DFT results

[SevenNet-l3i5 (machine-learned potential)] Pt3AuInSn in P3m1: atomic volume = 17.9 Å³ per atom
[MACE-MPA-0 (machine-learned potential)] O6PbSnSr2 in P2_1/c, No. 14: atomic volume = 14.5 Å³ per atom
[DFT (r2SCAN)] Ga2AlAs3 in I-4m2, +1% biaxial strain in the (001) plane: atomic volume = 23.0 Å³ per atom
[Stillinger-Weber (force field)] ordered Cd0.5Zn0.5S0.75Te0.25 in R3m, No. 160, -2% equibiaxial strain in (0001): atomic volume = 23.5 Å³ per atom